DFT results

compound & space group & case & functional & remark & result \\
\hline
Mg7Pd2Ag & P3m1 & (11-20) surface, 4.6 Å film & HSE06 & doubtful: it includes the strain energy of another functional's geometry & γ_surf 0.7 J m⁻² \\
AgPt₇ & No. 225 & Ag_Pt× (next to 12 Pt), 32-atom simulation cell, Pt-rich chemical potentials & PET-OMAD-S (machine-learned potential) & - & defect formation energy 0.4 eV \\
B2 CoAl & Pm-3m & Ni substituting for Co, 1 in 16 & PBEsol & - & density of electronic states g(E) within roughly 0.4 eV on either side of the Fermi level 0.536 states/eV per atom \\
NiAs-type TiS & - & - & HSE06 & - & density of electronic states g(E) within roughly 0.4 eV on either side of the Fermi level 0.397 states/eV per atom \\
ordered Ga₀.₁₂₅Al₀.₈₇₅As₀.₅Sb₀.₅ & No. 146 & V_Al× (site 1 of 3), 32-atom supercell, elemental reference states & r2SCAN & - & defect formation energy 2.3 eV \\
NbAgCs₂S₄ & No. 2 & Pb_Ag, 1 out of 4 & MS0 & doubtful: it includes the strain energy of another functional's geometry & substitution energy E_sub 1.5 eV \\
Cu₃PtLa₂ & No. 69 & Ag_Pt, 1 out of 6 & HSE06 & - & density of electronic states g(E) within roughly 0.4 eV on either side of the Fermi level 0.525 states/eV per atom \\
ordered Ba₀.₇₅Ca₀.₂₅O & No. 221 & - & rSCAN & - & formation enthalpy -2.8 eV atom⁻¹ \\
Al₂ScSi & No. 123 & Ni_Al, 1 out of 16 & optPBE-vdW & doubtful: the result may owe much to the strain of another method's geometry & density of electronic states g(E) within roughly 0.4 eV on either side of the Fermi level 0.433 states/eV per atom \\
PbGe₃STe₂Se & No. 8 & - & MGGAC & - & CBM effective mass 0.18 m0 \\
LiBa2RuO6 & Fm-3m & (110) surface, 5.6 Å film & HISS & - & net magnetic moment μ 0.1 μB/atom \\
LaTi2Ga4 & - & (100) film, about 14 Å thick (on the ordered crystal's own axes), with Zn for the outermost Ga & HISS & - & computed E_gap 0.0 eV \\